Calculated properties

HLE17 run on Sb6S4Se2Te3 (space group Cm), sheet, 2 layers (remark: doubtful) finished: ionization energy = 6.0 eV
HISS run on B3N2P (100) (space group I-4m2), 8.3 Å thick layer finished: ionization energy = 5.4 eV
DFT (LDA) run on Rb2SrSnTe4 (space group I-42m), (100) surface, 13.0 Å film finished: ionization energy = 5.4 eV
DFT-r2SCAN run on ordered Cd0.8Hg0.2Se (100) (space group I-4m2), 6.5 Å thick layer finished: ionization energy = 5.7 eV
PBEsol+D3(BJ) run on Ba2AuN (11-20) (space group R3m), 4.0 Å thick layer finished: ionization energy = 2.3 eV
HISS run on Hf2TiSe4Te2 (space group C2/m), free-standing 2D crystal, thickness 1 layer finished: ionization energy = 5.3 eV
r2SCAN+D3(BJ)-ATM run on Rb2CuVS4 (010) (space group Fddd), 16.6 Å thick layer finished: ionization energy = 4.4 eV
DFT-HSE06 run on HfSe3, sheet finished: ionization energy = 5.8 eV
r2SCAN+D3(BJ) run on Hf3ZrTiSe10 (space group Cm), sheet, 1 layer finished: ionization energy = 5.8 eV
DFT-r2SCAN run on Ca2Zr3O8 (100) (space group C2/m), 10.5 Å thick layer finished: ionization energy = 4.6 eV
DFT-r2SCAN run on TaWReS6 (space group Cm), sheet, 1 layer finished: ionization energy = 5.9 eV
N12-SX run on Rb2CdZn2O4 (110) (space group C2/m), 13.1 Å thick layer finished: ionization energy = 4.5 eV
DFT-HSE06 run on PtPS (001) (space group P2_13), 11.6 Å thick layer (remark: doubtful: this k-mesh is coarse for a metal) finished: ionization energy = 5.7 eV
DFT-HSE06 run on Sr2La2O5 (001) (space group Cmce), 10.2 Å thick layer finished: ionization energy = 4.7 eV
HSE06+D3(BJ) run on HfSeHBr (space group R3m), sheet, 2 layers (remark: doubtful) finished: ionization energy = 6.6 eV
HISS run on ZrSn3Se8 (space group P2/m), free-standing 2D crystal, thickness 1 layer finished: ionization energy = 6.9 eV